Computed values

At the PW91 level, the (11-20) surface of hexagonal LiO (P63/mmc) (4.7 Å film) shows an ionization potential of 4.43 eV.
According to PBE+D3(BJ), Ga₂Al₃P₂As₃(100) (Imm2) (6.0 Å film) has an ionization potential of 5.35 eV.
According to RPBE+D3, beta-germanium nitride(0001) (7.7 Å film) has an ionization potential of 5.80 eV.
According to PBEsol, MgCdSe₂(11-20) (R3m) (6.4 Å film) has an ionization potential of 5.83 eV.
According to r2SCAN, the (010) surface of In2GaAs3 (Cc) (19.0 Å film) has an ionization potential of 5.11 eV.
At the HSE06@PBE level, a two-dimensional crystal of lead bromide (Pnma) (2 layers) shows an ionization potential of 7.48 eV.
According to HSE06@PBE, calcium selenate(001) (I4₁/a) (11.6 Å film) has an ionization potential of 8.97 eV.
According to BLYP+D3, Zn₂SSe(11-20) (P3m1) (7.7 Å film) has an ionization potential of 5.76 eV.
According to revPBE+D3(BJ), a neutral Pb monovacancy (V(Pb)) in a sheet of PbGeS₃ (20-atom cell) (remark: doubtful) has an ionization potential of 6.19 eV.
At the HSE06@PBE level, MgZnO₂(11-20) (R3m) (9.7 Å film) shows an ionization potential of 7.03 eV.
At the PBEsol level, germanium(001) (Cmcm) (13.2 Å film, hydrogen-capped) shows an ionization potential of 4.20 eV.
At the PBEsol level, the (001) surface of BiPO4 (Cmcm) (7.2 Å film) shows an ionization potential of 7.23 eV.